Simulation summary

crystal & system & method & remark & distance from the attacked Si to the leaving N [Å] & distance from the attacked Si to the molecule's S [Å] & distance from the molecule's S to the transferred H [Å] & distance from the leaving N to the transferred H [Å] \\
\hline
amorphous hydrogenated silicon nitride (SiN:H) with 20 atomic percent hydrogen (simulation cell Si$_{44}$N$_{62}$H$_{26}$) & reaction Si-N + H2S → Si-SH + H-N of one molecule with one Si-N bond, at one 1.77 Å bond picked as typical, with the attacked Si bonded to 1 H and 3 N, and the leaving N to 3 Si at angles of 106° and 126° to the bond, in the product & r2SCAN+rVV10 & the glass is a bond-switching model; other bonds change too & 3.01 & 2.40 & 3.46 & 1.03 \\